Simulation summary

We ran HSE06 on V$_{Hf}$ in ferroelectric orthorhombic HfO$_{2}$ (charge -1, spin 1/2, about C1 symmetry, nucleus: Hf with 7 O at 2.02 to 2.40 Å, 2.4 Å from the atom with the most spin) (remark: the state is in doubt; the electron may be partly the host's own; the isotropic part lacks core polarization) and found that its smallest-magnitude principal value of the ¹⁷⁷Hf hyperfine tensor is -1.43 MHz, its ¹⁷⁷Hf A-tensor eigenvalue of intermediate magnitude is -4.99 MHz and its ¹⁷⁷Hf principal hyperfine coupling constant (largest in magnitude) is -5.05 MHz.